DFT results

low-density a-InGaZnO4 model with ρ = 5.24 g·cm⁻³, Ga atom (bonded to 5 O at 1.84 to 2.08 Å), defect-free, quenched sample 4 by r²SCAN with semicore states (remark: such values missed their lab check; a learned potential made the glass) -> quadrupole coupling C_Q of ⁷¹Ga 11.5 MHz
amorphous Ga2O3, Ga atom (bonded to 4 O; 2.57 Å from the defect) at interstitial H (charge -1; as H on metal; nearest metals Ga at 1.6 Å, Ga at 2.4 Å, Ga at 2.6 Å, Ga at 2.9 Å and Ga at 2.9 Å) by HSE06 on r²SCAN geometries (remark: such values missed their lab check; a learned potential made the glass; the structure isn't a minimum in HSE06; usually not the lowest form at this charge) -> quadrupole coupling C_Q of ⁷¹Ga 22.1 MHz